MgO (Fm-3m), (110) surface, 6.0 Å film
functional: DFT (LDA)
electron affinity: 3.1 eV
expt.: MgO (Fm-3m): electron affinity 1 eV

As4S2OSe3, sheet
functional: HSE06@PBE
remark: doubtful
electron affinity: 4.0 eV

SnO, sheet
functional: DFT (r2SCAN)
remark: doubtful: it relaxed to a cell whose proportions differ from the given one's by over 8%
electron affinity: 2.8 eV

RbInTe2, (101) film, about 8 Å thick, with K for the outermost Rb
functional: rVV10
electron affinity: 3.5 eV